Task: estimate the r2SCAN+U+rVV10 shifted to the HSE06 gap result for In3CrCl6 [R-3c].
Answer: computed offset of the absorption onset above the band gap 0.19 eV, lowest photon energy with direct absorption coefficient α_dir ≥ 10 μm⁻¹ 2.48 eV, 589 nm absorption coefficient due to k-conserving transitions 0.00 per μm and ideal solar cell efficiency for a 0.5 μm thick absorber with direct absorption only 13.7 %

Task: estimate the r2SCAN+U result for BaC4Co3O12 [R3, no. 146].
Answer: n(Ba 5p) per atom summed over filled states 5.9, mean energy of the filled barium 5p states measured from the valence band edge -10.65 eV, n(Co 3d) per atom summed over filled states 7.2, mean energy of the filled cobalt 3d states measured from the valence band edge -2.55 eV, n(C 2p) per atom summed over filled states 1.4 and mean energy of the filled carbon 2p states measured from the valence band edge -6.63 eV

Q: What does r2SCAN meta-GGA give for MgNiPtIn [F-43m]?
A: The spectral position of the reflectivity minimum is 650 nm and the R_min at the reflectivity dip is 48 %.

Task: estimate the r2SCAN meta-GGA result for Sr2CaMg6 intermetallic [P6/mmm, no. 191].
Answer: 400–700 nm absorption cross section per volume of a sphere in water in the small-particle limit 32 μm²/μm³ and 700–1350 nm absorption cross section per volume of a sphere in water in the small-particle limit 3.6 μm²/μm³

Q: What does r2SCAN meta-GGA give for CaMn2Al9 intermetallic [P6/mmm, no. 191]?
A: The electric field gradient Vzz at Ca is 2.89 ×10²¹ V/m², the (Vxx − Vyy)/Vzz at the Ca site is 0.03, the absolute value of eQV_zz/h at the calcium nucleus is 2.85 MHz, the frequency of the uppermost Ca NQR line is 0.611 MHz, the electric field gradient Vzz at Mn is 1.71 ×10²¹ V/m² and the (Vxx − Vyy)/Vzz at the Mn site is 0.20.

Q: What does r2SCAN+rVV10 give for the silver manganese telluride AgMnTe3 [R-3, no. 148]?
A: The μ_0M_s is 0.23 T and the spin polarization P at the Fermi energy is 9 %.

Task: estimate the r2SCAN+U shifted to the HSE06 gap result for FNa2O2Ti [C2/m, no. 12].
Answer: computed offset of the absorption onset above the band gap 0.12 eV, lowest photon energy with direct absorption coefficient α_dir ≥ 10 μm⁻¹ 2.95 eV, 589 nm absorption coefficient due to k-conserving transitions 0.00 per μm and ideal solar cell efficiency for a 0.5 μm thick absorber with direct absorption only 10.7 %

Task: estimate the r2SCAN meta-GGA result for Ni8Si2P [C2/m].
Answer: density of states at the Fermi level 0.37 per eV per atom

Q: What does r2SCAN meta-GGA give for YIr4Zn8 intermetallic [I4/mmm, no. 139]?
A: The density of states at the Fermi energy including spin-orbit interaction is 0.34 per eV per atom and the cohesive energy per atom with spin-orbit coupling (SOC) is 3.57 eV/atom.

Q: What does r2SCAN meta-GGA give for MgCo2Sn4 [R-3m]?
A: The mean Bader atomic volume of magnesium is 7.3 Å^3, the mean Bader atomic volume of cobalt is 16.2 Å^3 and the mean Bader atomic volume of tin is 25.4 Å^3.

Task: estimate the r2SCAN meta-GGA result for CrFe5Al6 [Cmmm].
Answer: electric field gradient Vzz at Cr 5.23 ×10²¹ V/m², (Vxx − Vyy)/Vzz at the Cr site 0.03, absolute value of eQV_zz/h at the chromium nucleus 19.0 MHz and frequency of the uppermost Cr NQR line 9.49 MHz

Task: estimate the r2SCAN meta-GGA result for the silver manganese selenide Ag6MnSe4 [I-42m, no. 121].
Answer: n(Ag 4d) per atom summed over filled states 9.9, occupied Ag 4d band centre relative to EF -3.84 eV, n(Mn 3d) per atom summed over filled states 5.4, occupied Mn 3d band centre relative to EF -2.90 eV, n(Se 4p) per atom summed over filled states 4.9 and occupied Se 4p band centre relative to EF -2.93 eV